DFT results

| compound | space group | case | theory | remark | result | measured |
|---|---|---|---|---|---|---|
| WPt<sub>8</sub> | I4/mmm, tetragonal | Ag-for-Pt substitution (AgPt) (next to 10 Pt and 2 W), 1/24 substitution | r2SCAN | - | cell length a 8.384 Å; cell length c 3.925 Å; average of the 12 shortest interatomic distances from the doping site 2.789 Å; lattice volume change on a per-atom basis 0.365 % | - |
| LaPd<sub>2</sub>Ga | P6<sub>3</sub>/mmc, hexagonal | - | PBEsol | - | softest optical mode frequency at q = 0 (negative if unstable) 51.86 1/cm | - |
| beta-FeSi<sub>2</sub> | - | Zr-for-Fe substitution (ZrFe) (site 2 of 2), 1/16 substitution | PBEsol | - | theoretical widest gap in the density of states around E<sub>F</sub> 0.469 eV; theoretical ε(lowest unoccupied) − ε(highest occupied) 0.469 eV | undoped FeSi2 (orthorhombic β, Cmce): band gap = 0.85 eV (298 K, direct) |
| Pd2AsSe | P21/c | (001) surface, 14.2 Å film | PBEsol | - | density of states within about 0.2 eV of the Fermi energy 0.509 states/eV per atom | - |
| MnFe<sub>2</sub>Co<sub>3</sub> (110) surface | P4/mmm, tetragonal | 8.0 Å thick film | MACE-MPA-0 (machine-learned potential) | - | specific surface energy 2.29 J/m² | - |
| PbCdZn<sub>2</sub>Se<sub>4</sub> (100) surface | I-4, tetragonal | 12.2 Å thick film | r2SCAN | doubtful: the cells may differ in a second way, such as a distortion that only some of them made, so their differences needn't come from the stated change | theoretical lowest direct bandgap 1.106 eV | - |
| L10 NbIr | - | Y-for-Ir substitution (YIr), 1/16 substitution | PBEsol | doubtful | substitution energy 2.47 eV | - |
| Hg2ZnS3 | Cmc21 | (010) surface, 7.0 Å film | r2SCAN | - | IP 5.88 eV | - |
| NaTi<sub>2</sub>O<sub>4</sub> | Fd-3m, cubic | neutral Na vacancy defect (VNa), 28 atoms per supercell, pure elements as reference | BEEF-vdW | doubtful: it includes the strain energy of another functional's geometry | defect formation energy 1.52 eV | - |
| Sc<sub>3</sub>AuIn<sub>2</sub> | P4/mmm, tetragonal | Sn-for-In substitution (SnIn), 1/8 substitution | PBEsol | - | density of states within about 0.4 eV of the Fermi energy 0.866 states/eV per atom | - |
| VMo<sub>4</sub> | C2/m, monoclinic | - | MACE-MPA-0 (machine-learned potential) | - | G<sub>VRH</sub> 102.6 GPa; Young's modulus (Voigt–Reuss–Hill average) 275.9 GPa; Poisson's ratio (Voigt–Reuss–Hill average) 0.345; isotropic aggregate V<sub>P</sub> 6.776 km s⁻¹; v<sub>t</sub> (polycrystal) 3.297 km s⁻¹; Debye temperature from elastic constants 444.3 K | - |
| Mg4Ag3Al | P4/mmm | - | SevenNet-l3i5 (machine-learned potential) | doubtful: it relaxed to a cell whose proportions differ from the given one's by over 8% | volume per atom 18.7 Å³/atom | - |
| Ir5Rh | Amm2 | Pd substituting for Rh, 1 in 6 | MS-PBEl | - | density of states within about 0.4 eV of the Fermi energy 1.239 states/eV per atom | - |
| Ag<sub>2</sub>SnSTe<sub>2</sub> (100) surface | Cmc2<sub>1</sub>, orthorhombic | 13.2 Å thick film | PBEsol | - | IP 4.85 eV | - |
| Fe<sub>5</sub>GaP | P4/mmm, tetragonal | neutral Ga on the P site (GaP), 28 atoms per supercell, pure elements as reference | r2SCAN | - | defect formation energy 1.48 eV | - |
| Co<sub>4</sub>PtNi<sub>2</sub> | R3m, rhombohedral | - | r2SCAN | - | E<sub>form</sub> 0.04 eV atom⁻¹ | - |
| CaAlAsO | P63mc | (11-20) surface, 3.9 Å film | PBEsol | - | theoretical lowest direct bandgap 2.333 eV | - |
| Ti4GaGe7 | C2 | Si substituting for Ge (site 1 of 5), 1 in 28 | SOGGA | - | density of states within about 0.4 eV of the Fermi energy 0.291 states/eV per atom | - |
| Pb<sub>3</sub>O<sub>4</sub> (100) surface | Pbam, orthorhombic | 6.8 Å thick film | HSE06 | - | specific surface energy 0.23 J/m² | - |
| PbVO3Cl | Pnma | neutral O vacancy (2-fold site), 48-atom cell | r2SCAN+rVV10 | - | M<sub>tot</sub> per cell 2 Bohr magnetons; largest on-site spin moment 0.390 Bohr magnetons | - |
| NbCoP (010) surface | Pnma, orthorhombic | 7.1 Å thick film | r2SCAN+rVV10 | doubtful: the gap is so narrow that the bands may be crossed or inverted | theoretical lowest direct bandgap 0.055 eV | - |
| MnP-type PtSi | - | Rh-for-Pt substitution (RhPt), with 25% rhodium | r2SCAN+SOC | - | density of states within about 0.4 eV of the Fermi energy 0.220 states/eV per atom | - |
| Ti<sub>4</sub>AlSb (110) surface | C2/m, monoclinic | 3.4 Å thick film | HSE06 | - | density of states within about 0.2 eV of the Fermi energy 0.757 states/eV per atom | - |
| MoNiAl<sub>10</sub> | R-3, rhombohedral | Co-for-Ni substitution (CoNi), 1/4 substitution | r2SCAN+rVV10 | - | density of states within about 0.4 eV of the Fermi energy 0.471 states/eV per atom | - |